{"formula": "monoclinic nickel fluoride Ni2F5", "sg": "C2/m", "xc": "r2SCAN+U", "magnetization [T]": 0.44, "DOS spin polarization at EF [%]": 100}
{"formula": "tetragonal intermetallic MnNi2Cu", "sg": "P4/mmm", "xc": "DFT-r2SCAN", "magnetization [T]": 1.23, "DOS spin polarization at EF [%]": -32}
{"formula": "Sc2TaMn5B2", "sg": "P4/mbm", "xc": "DFT-r2SCAN", "magnetization [T]": 0.86, "DOS spin polarization at EF [%]": -29}
{"formula": "triclinic C14H14B2CuN2O8S4", "sg": "P-1", "xc": "r2SCAN+rVV10", "magnetization [T]": 0.024}
{"formula": "tetragonal intermetallic Eu2ZnAl7", "sg": "P4mm", "xc": "DFT-r2SCAN", "magnetization [T]": 0.80, "DOS spin polarization at EF [%]": 22}
{"formula": "tetragonal cerium yttrium nitride CeY4N5", "sg": "I4/m", "xc": "DFT-r2SCAN", "magnetization [T]": 0.035, "DOS spin polarization at EF [%]": 74}
{"formula": "Cs2LiEuCl6", "sg": "Fm-3m", "xc": "r2SCAN+rVV10", "magnetization [T]": 0.24}
{"formula": "orthorhombic indium rhodium sulfide In10RhS10", "sg": "Pbam", "xc": "r2SCAN+rVV10", "magnetization [T]": 0.022, "DOS spin polarization at EF [%]": 39}
{"formula": "cubic intermetallic Nb6PtSn", "sg": "Pm-3", "xc": "DFT-r2SCAN", "magnetization [T]": 0.10, "DOS spin polarization at EF [%]": 3}
{"formula": "monoclinic VO2Te", "sg": "C2/m", "xc": "r2SCAN+U", "magnetization [T]": 0.49, "DOS spin polarization at EF [%]": 49}
{"formula": "KNaNbCl6", "sg": "P-31c", "xc": "r2SCAN+rVV10", "magnetization [T]": 0.046}
{"formula": "tetragonal europium hydride chloride", "sg": "P4/nmm", "xc": "DFT-r2SCAN", "magnetization [T]": 1.46}
{"formula": "tetragonal intermetallic CaLaMg", "sg": "P4/nmm", "xc": "DFT-r2SCAN", "magnetization [T]": 0.020, "DOS spin polarization at EF [%]": 5}
{"formula": "Am5V2O12", "sg": "C2/m", "xc": "r2SCAN+U", "magnetization [T]": 1.30, "DOS spin polarization at EF [%]": 100}
{"formula": "rhombohedral Rb2NbI6O18", "sg": "R-3", "xc": "DFT-r2SCAN", "magnetization [T]": 0.026}
{"formula": "orthorhombic calcium copper plutonium sulfide CaCuPuS3", "sg": "Cmcm", "xc": "DFT-r2SCAN", "magnetization [T]": 0.45}